Relaxed structures from a DFT study of these cases:
- an O vacancy with added S near the interface of SiO2 on Si0.75Ge0.25(001) strained to Si
- an O vacancy near the interface of SiO2 on Si0.75Ge0.25(001) strained to Si

They can include metastable forms and reference structures, such as a clean host or a free molecule. Learned potentials proposed many of the starting structures, and made any amorphous part.

A periodic cell (Ge20H6O68SSi113), relaxed in HSE06:
208
Lattice="10.8886 0 0 0 10.8886 0 0.5327 0.1803 30.2467" pbc="T T T"
O 2.829 8.186 0.179
O 8.331 2.705 0.273
Si 4.413 4.118 0.641
Si 1.673 7.09 0.614
Si 3.946 9.309 0.648
Si 1.289 1.265 0.719
Si 7.254 1.56 0.773
Si 7.466 7.372 0.78
Si 9.156 9.1 0.758
Si 9.448 3.771 0.855
Si 2.829 5.412 1.861
Si 2.825 0.022 1.982
Si 8.326 5.515 1.982
Si 0.103 8.191 1.973
Si 5.591 8.195 1.954
Si 5.682 2.76 2.055
Si 8.296 10.842 2.101
Si 0.057 2.596 2.185
Si 4.214 1.394 3.324
Si 1.511 4.061 3.319
Si 4.213 6.771 3.268
Si 7 4.139 3.398
Si 9.705 6.798 3.379
Si 1.473 9.538 3.35
Si 6.859 9.543 3.412
Si 9.617 1.269 3.522
Si 2.88 2.75 4.708
Ge 5.537 5.435 4.745
Si 2.875 8.162 4.656
Si 8.302 8.178 4.707
Si 8.313 2.747 4.776
Ge 0.145 5.399 4.757
Ge 0.125 10.807 4.841
Ge 5.508 10.903 4.786
Ge 1.522 1.385 6.145
Ge 1.538 6.823 6.127
Ge 6.948 6.83 6.141
Si 4.155 9.491 6.137
Ge 6.93 1.402 6.171
Si 9.664 4.049 6.173
Si 4.192 4.066 6.152
Si 9.609 9.464 6.188
Si 5.546 2.748 7.544
Si 11.013 2.713 7.547
Si 2.87 5.433 7.531
Si 8.305 5.417 7.514
Si 11.002 8.14 7.525
Si 5.543 8.184 7.519
Si 2.844 10.861 7.525
Si 8.291 10.873 7.535
Si 4.182 1.369 8.861
Si 9.634 1.357 8.901
Si 1.514 4.055 8.877
Si 6.949 4.072 8.889
Si 4.201 6.819 8.893
Si 9.649 6.778 8.872
Si 1.473 9.503 8.877
Si 6.915 9.524 8.881
Si 8.292 8.154 10.204
Si 2.875 2.725 10.255
Si 8.295 2.727 10.275
Ge 5.568 5.43 10.273
Ge 11.002 5.385 10.253
Si 2.845 8.186 10.255
Ge 10.986 10.848 10.282
Ge 5.524 10.898 10.255
Si 9.586 9.463 11.635
Ge 1.521 1.362 11.666
Ge 6.889 1.399 11.694
Si 4.217 4.05 11.671
Si 9.652 4.04 11.68
Ge 1.507 6.778 11.652
Ge 6.965 6.83 11.676
Si 4.157 9.552 11.658
Si 11.018 2.696 13.042
Si 2.907 5.414 13.036
Si 8.325 5.412 13.047
Si 10.929 8.092 12.985
Si 5.547 8.236 12.983
Si 8.213 10.804 12.986
Si 5.529 2.767 13.143
Si 2.85 10.885 13.103
Si 9.59 1.265 14.261
Si 4.255 6.871 14.335
Si 1.419 9.416 14.289
Si 1.542 4.052 14.372
Si 9.618 6.781 14.447
Si 6.856 9.523 14.436
Si 4.169 1.393 14.525
Si 6.975 4.131 14.462
Si 10.878 10.697 15.577
Si 8.352 2.658 15.687
Si 2.816 8.144 15.665
Ge 11.066 5.405 15.757
Ge 5.772 5.75 15.791
Si 8.237 8.165 15.775
Si 2.996 2.942 15.885
Ge 5.547 10.921 15.92
O 1.031 0.814 16.329
Si 10.085 3.609 16.94
Si 4.325 4.455 16.999
Si 1.695 6.659 17.074
Si 3.945 9.577 17.106
Si 9.37 9.704 17.057
Si 7.293 1.17 17.156
Si 0.803 1.983 17.421
O 2.323 2.555 17.375
Ge 6.919 7.146 17.502
O 8.349 10.884 17.52
H 2.994 10.486 17.799
O 5.283 3.668 18.048
O 0.915 7.479 18.24
H 9.677 4.01 18.297
S 3.019 5.536 18.291
O 9.763 9.018 18.491
O 7.026 1.9 18.593
Si 5.351 8.565 18.636
O 11.192 1.268 18.78
Si 6.447 3.322 19.089
O 7.616 4.446 19.169
O 9.579 6.439 19.227
Si 10.527 7.761 19.161
Si 8.008 6.013 19.395
O 5.929 9.889 19.441
O 4.858 7.564 19.84
Si 10.918 1.304 20.365
O 5.791 3.199 20.542
O 11.044 8.206 20.625
O 9.336 1.249 20.746
O 0.662 2.677 20.896
Si 5.641 10.47 20.929
O 4.653 0.854 20.957
O 7.709 6.329 20.969
O 0.698 10.843 20.978
O 3.242 3.022 21.24
Si 4.704 2.402 21.425
Si 4.61 7.74 21.43
O 7.038 10.959 21.546
O 1.598 5.033 21.65
Si 10.927 9.495 21.593
O 3.083 7.318 21.749
Si 8.591 0.299 21.835
Si 1.773 3.412 21.796
O 4.935 9.289 21.793
O 9.345 9.758 21.832
O 5.568 6.787 22.305
Si 7.043 6.152 22.438
Si 2.351 6.131 22.566
O 5.226 2.563 22.949
O 6.977 4.596 22.893
O 0.765 9.206 22.992
O 8.731 0.967 23.289
O 1.505 2.88 23.292
O 3.48 5.289 23.36
O 7.821 6.977 23.592
O 1.364 6.76 23.669
Si 6.195 3.518 23.825
H 1.943 3.289 24.043
Si 0.697 8.133 24.189
O 10.075 7.807 24.582
Si 8.079 1.221 24.734
O 7.192 2.57 24.664
O 5.313 4.343 24.902
Si 3.913 5.129 24.896
Si 8.632 7.25 24.962
O 7.179 10.818 25.165
O 2.725 4.228 25.543
O 1.448 8.73 25.466
O 4.055 6.571 25.589
O 9.306 1.464 25.755
O 8.761 5.846 25.772
O 7.954 8.386 25.904
O 5.441 8.83 25.966
Si 6.879 9.569 26.161
H 2.895 10.667 26.194
O 0.759 2.691 26.398
Si 4.546 7.667 26.673
Si 2.181 9.484 26.687
Si 2.029 3.578 26.848
Si 10.153 2.245 26.876
O 9.369 3.627 27.226
Si 8.984 5.205 27.24
O 3.253 8.411 27.302
O 3.125 2.643 27.569
O 5.308 4.16 27.666
O 6.913 10.197 27.66
O 1.617 4.783 27.827
O 5.402 6.842 27.783
O 1.086 9.961 27.781
O 5.361 1.458 28
O 10.187 6.039 27.961
O 10.343 1.188 28.095
O 7.609 5.378 28.062
Si 4.569 2.839 28.26
Si 6.03 5.455 28.343
Si 6.151 0.244 28.737
Si 0.585 5.533 28.81
Si 11.02 10.774 28.8
O 9.922 9.753 29.427
O 1.399 6.725 29.531
H 7.719 7.316 29.594
O 5.112 10.206 29.563
O 7.223 0.946 29.711
O 4.402 3.149 29.841
O 10.923 4.464 29.877
O 5.779 5.369 29.947
H 2.377 2.391 29.998
O 0.96 0.357 30.098

A periodic cell (Ge20H6O68SSi113), relaxed in HSE06:
208
Lattice="10.8886 0 0 0 10.8886 0 0.5327 0.1803 30.2467" pbc="T T T"
O 2.837 8.198 0.171
O 8.341 2.72 0.264
Si 4.428 4.116 0.641
Si 1.68 7.102 0.599
Si 1.306 1.266 0.706
Si 3.951 9.319 0.654
Si 7.272 1.567 0.762
Si 7.481 7.384 0.781
Si 9.173 9.105 0.766
Si 9.455 3.785 0.851
Si 2.845 5.426 1.843
Si 2.844 0.042 1.983
Si 5.71 2.772 2.05
Si 8.345 5.532 1.982
Si 0.126 8.207 1.972
Si 5.608 8.211 1.951
Si 8.322 10.861 2.095
Si 0.078 2.611 2.166
Si 4.242 1.416 3.317
Si 1.534 4.082 3.301
Si 4.229 6.787 3.256
Si 1.495 9.56 3.348
Si 7.024 4.156 3.394
Si 9.73 6.817 3.374
Si 6.883 9.565 3.401
Si 9.644 1.291 3.513
Si 2.906 8.19 4.647
Si 2.92 2.789 4.691
Ge 0.18 5.426 4.743
Ge 5.563 5.461 4.731
Si 8.334 8.209 4.695
Ge 5.543 0.044 4.775
Si 8.349 2.776 4.768
Ge 0.159 10.841 4.837
Ge 1.568 1.431 6.121
Ge 1.569 6.855 6.115
Ge 6.977 6.859 6.117
Si 4.192 9.524 6.123
Ge 6.968 1.431 6.159
Si 4.228 4.101 6.151
Si 9.703 4.082 6.16
Si 9.643 9.496 6.178
Si 0.184 2.762 7.526
Si 5.597 2.784 7.536
Si 2.911 5.482 7.523
Si 8.345 5.461 7.487
Si 0.154 8.181 7.514
Si 5.589 8.222 7.497
Si 2.894 10.916 7.5
Si 8.334 10.913 7.525
Si 1.518 9.57 8.84
Si 4.239 1.405 8.854
Si 9.704 1.401 8.866
Si 1.56 4.11 8.872
Si 7.011 4.113 8.871
Si 9.677 6.823 8.854
Si 4.242 6.879 8.878
Si 6.962 9.553 8.864
Si 2.932 2.774 10.234
Si 8.4 2.784 10.239
Ge 5.622 5.481 10.232
Ge 11.038 5.451 10.237
Si 8.342 8.203 10.205
Si 2.9 8.29 10.222
Ge 5.588 10.924 10.244
Ge 11.034 10.894 10.265
Ge 1.575 1.407 11.638
Ge 7.029 1.411 11.615
Si 4.278 4.111 11.629
Ge 1.511 6.925 11.582
Si 9.643 9.519 11.639
Si 9.732 4.091 11.69
Ge 7.002 6.871 11.658
Si 4.208 9.618 11.679
Si 2.925 5.561 12.882
Si 5.684 2.788 12.995
Si 8.379 5.472 13.025
Si 10.988 8.204 13.031
Si 5.588 8.266 12.986
Si 8.314 10.863 13.015
Si 2.902 0.096 13.119
Si 0.235 2.745 13.051
Si 9.715 1.318 14.316
Si 1.671 4.204 14.269
Si 4.243 6.893 14.292
Si 4.325 1.53 14.423
Si 7.05 4.122 14.385
Si 9.643 6.843 14.438
Si 1.486 9.531 14.373
Si 6.907 9.554 14.413
Si 3.574 3.51 15.487
Si 8.416 2.7 15.687
Ge 5.426 5.346 15.661
Ge 11.1 5.41 15.684
Si 2.839 8.151 15.695
Si 10.996 10.825 15.739
Si 8.168 8.117 15.803
Ge 5.556 10.959 15.85
O 1.132 0.985 16.521
Si 10.126 3.681 16.965
Si 7.265 1.204 17.082
Si 1.607 6.684 17.07
Si 3.962 9.638 17.093
Si 9.326 9.721 17.101
Ge 6.666 6.961 17.401
O 8.299 10.917 17.491
Si 0.788 2.07 17.681
Si 3.318 3.649 17.74
H 2.994 10.561 17.739
O 0.708 7.527 18.132
O 2.199 2.604 18.311
H 9.633 4.2 18.252
O 4.805 3.469 18.367
S 2.869 5.612 18.404
O 6.845 1.904 18.488
Si 5.28 8.532 18.64
O 9.611 9.048 18.569
O 10.871 1.246 18.82
Si 6.205 3.228 19.136
O 7.319 4.407 19.081
O 9.377 6.422 19.128
Si 10.355 7.724 19.13
Si 7.811 5.952 19.33
O 5.924 9.779 19.522
O 4.712 7.524 19.808
Si 10.766 1.193 20.422
O 10.906 8.067 20.611
O 5.803 3.008 20.668
O 9.202 1.142 20.851
O 7.613 6.218 20.934
O 0.574 10.703 20.928
O 0.597 2.508 20.99
Si 5.579 10.335 21.013
O 4.588 0.719 21.051
O 3.204 2.904 21.299
Si 4.492 7.624 21.41
Si 4.656 2.263 21.527
Si 10.838 9.36 21.584
O 1.516 4.873 21.715
O 2.973 7.178 21.726
O 6.949 10.804 21.701
O 4.827 9.152 21.832
Si 8.508 0.166 21.943
Si 1.721 3.255 21.862
O 9.273 9.632 21.909
O 5.466 6.651 22.243
Si 6.953 6.052 22.408
Si 2.272 6.003 22.588
O 6.911 4.501 22.882
O 0.752 9.079 22.946
O 5.157 2.456 23.054
O 8.709 0.856 23.377
O 1.501 2.726 23.367
O 3.438 5.206 23.373
O 7.703 6.897 23.571
O 1.299 6.646 23.698
Si 6.154 3.449 23.86
H 1.94 3.163 24.101
Si 0.628 8.036 24.168
O 9.98 7.75 24.483
O 7.183 2.535 24.698
Si 8.052 1.179 24.8
O 5.295 4.311 24.924
Si 3.888 5.085 24.906
Si 8.552 7.193 24.917
O 7.126 10.799 25.226
O 1.327 8.64 25.472
O 2.711 4.185 25.567
O 4.029 6.541 25.573
O 8.729 5.806 25.747
O 9.279 1.435 25.817
O 7.895 8.334 25.872
O 5.391 8.813 25.99
H 2.826 10.582 26.075
Si 6.841 9.524 26.187
O 0.742 2.677 26.443
Si 2.112 9.432 26.64
Si 4.496 7.637 26.669
Si 10.134 2.238 26.918
Si 2.022 3.555 26.882
O 9.347 3.622 27.245
Si 8.971 5.203 27.229
O 3.185 8.369 27.272
O 3.126 2.624 27.598
O 5.314 4.143 27.67
O 1.061 9.972 27.748
O 6.909 10.137 27.693
O 1.629 4.781 27.844
O 5.354 6.82 27.784
O 10.191 6.038 27.924
O 5.381 1.445 27.99
O 10.332 1.197 28.148
O 7.601 5.405 28.052
Si 4.581 2.82 28.267
Si 6.021 5.451 28.338
Si 6.163 0.232 28.741
Si 0.582 5.55 28.797
Si 11.027 10.77 28.806
O 9.936 9.745 29.433
O 1.39 6.748 29.519
H 7.739 7.326 29.593
O 5.107 10.222 29.573
O 7.24 0.942 29.705
O 4.429 3.13 29.851
O 10.913 4.49 29.867
O 5.787 5.367 29.944
H 2.382 2.389 29.976
O 0.997 0.334 30.092
